First-principles data

formula & theory & remark & result \\
\hline
AgInS2 (101)/rhombohedral InSe (0001) & r2SCAN+rVV10 with HSE06 band edges & - & VBO (AgInS2 − InSe) -0.37 eV; CBO (AgInS2 − InSe) -0.04 eV \\
Pnma YScO3(110) on P63mc GaN(10-10) & r2SCAN+rVV10 with HSE06 band edges & - & VBO (YScO3 − GaN) -1.20 eV; CBO (YScO3 − GaN) 1.90 eV \\
MoO3 (100)/MgSc2S4 (100) & r2SCAN+rVV10 with HSE06 band edges & - & VBO (MoO3 − MgSc2S4) -0.17 eV; CBO (MoO3 − MgSc2S4) 0.42 eV \\
I-4 ZnIn2Se4(100) on P4/nmm CaHI(001) & r2SCAN+rVV10 with HSE06 band edges & - & VBO (ZnIn2Se4 − CaHI) -0.16 eV; CBO (ZnIn2Se4 − CaHI) -2.26 eV \\
PdF4 (010)/Si3Ge (210) [diamond structure (310)] & r2SCAN+rVV10 with HSE06 band edges & - & VBO (PdF4 − Si3Ge) -2.20 eV; CBO (PdF4 − Si3Ge) -0.07 eV \\
GaP (100)/WO3 (001) & r2SCAN+rVV10 with HSE06 band edges & - & VBO (GaP − WO3) 1.70 eV; CBO (GaP − WO3) 2.24 eV \\
CdSnAs2 (110)/ZnSnAs2 (110) & r2SCAN+rVV10 with HSE06 band edges & not checked against measurements & VBO (CdSnAs2 − ZnSnAs2) 0.03 eV; CBO (CdSnAs2 − ZnSnAs2) -0.43 eV \\
RbHoO2 (0001)/PbS (100) & r2SCAN+rVV10 with HSE06 band edges & 4f levels left out & VBO (RbHoO2 − PbS) 0.32 eV \\
Ag2GeS3 (100)/HfGeO4 (112) & r2SCAN+rVV10 with HSE06 band edges & - & VBO (Ag2GeS3 − HfGeO4) 2.07 eV; CBO (Ag2GeS3 − HfGeO4) -2.55 eV \\
SrH2 (011)/PbS (100) & r2SCAN+rVV10 with HSE06 band edges & - & VBO (SrH2 − PbS) -1.82 eV \\
BaGeF6 (11-20)/AlGaAs2 (100) [zincblende (110)] & r2SCAN+rVV10 with HSE06 band edges & - & VBO (BaGeF6 − AlGaAs2) -6.26 eV; CBO (BaGeF6 − AlGaAs2) 0.55 eV \\
PtO2 (010)/MoSe2 (0001) & r2SCAN+rVV10 with HSE06 band edges & - & VBO (PtO2 − MoSe2) -0.94 eV; CBO (PtO2 − MoSe2) -0.22 eV \\
Ga4GeO8 (20-1)/SrAgP (0001) & r2SCAN+rVV10 with HSE06 band edges & - & VBO (Ga4GeO8 − SrAgP) -4.08 eV; CBO (Ga4GeO8 − SrAgP) -0.78 eV \\
InGaAs2 (112) [zincblende (110)]/cubic CdSe (110), lattice match 2 & r2SCAN+rVV10 with HSE06 band edges & not checked against measurements & VBO (InGaAs2 − CdSe) 0.87 eV; CBO (InGaAs2 − CdSe) 0.04 eV \\
InAs (110)/ZnSnSb2 (110) & r2SCAN+rVV10 with HSE06 band edges & not checked against measurements & VBO (InAs − ZnSnSb2) -0.59 eV; CBO (InAs − ZnSnSb2) -0.66 eV \\
P-4m2 HgCdTe2(100) [zincblende (110)] on P-4m2 AlGaAs2(112) [zincblende (110)] & r2SCAN+rVV10 with HSE06 band edges & - & VBO (HgCdTe2 − AlGaAs2) 0.22 eV; CBO (HgCdTe2 − AlGaAs2) -1.10 eV \\
F-43m AlP(110) on I-42d ZnGeP2(110), fit 4 & r2SCAN+rVV10 with HSE06 band edges & this method missed its lab check & VBO (AlP − ZnGeP2) -0.67 eV; CBO (AlP − ZnGeP2) -0.27 eV \\
CaO2 (001)/SrNiF6 (11-20) & r2SCAN+rVV10 with HSE06 band edges & - & VBO (CaO2 − SrNiF6) 2.46 eV; CBO (CaO2 − SrNiF6) 3.73 eV \\
K2MgH4 (001)/ScNiSb (100) & r2SCAN+rVV10 with HSE06 band edges & - & VBO (K2MgH4 − ScNiSb) -3.17 eV; CBO (K2MgH4 − ScNiSb) 1.07 eV \\
AlInAs2 (100) [zincblende (110)]/ZnSe (110) & r2SCAN+rVV10 with HSE06 band edges & not checked against measurements & VBO (AlInAs2 − ZnSe) 0.96 eV; CBO (AlInAs2 − ZnSe) 0.02 eV \\
F-43m CuBr(110) on F-43m SiGe(110) & r2SCAN+rVV10 with HSE06 band edges & not checked against measurements & VBO (CuBr − SiGe) -0.80 eV; CBO (CuBr − SiGe) 0.38 eV \\
Gd2O3 (110)/MgSc2S4 (110) & r2SCAN+rVV10 with HSE06 band edges & 4f levels left out & VBO (Gd2O3 − MgSc2S4) -0.59 eV; CBO (Gd2O3 − MgSc2S4) 2.19 eV \\
SrBi2O4 (100)/RbNdS2 (10-14) & r2SCAN+rVV10 with HSE06 band edges & 4f levels left out & VBO (SrBi2O4 − RbNdS2) -0.38 eV; CBO (SrBi2O4 − RbNdS2) 0.08 eV \\
ZnSb2O6 (100)/Ba2ZnN2 (001) & r2SCAN+rVV10 with HSE06 band edges & - & VBO (ZnSb2O6 − Ba2ZnN2) -2.97 eV; CBO (ZnSb2O6 − Ba2ZnN2) -1.35 eV \\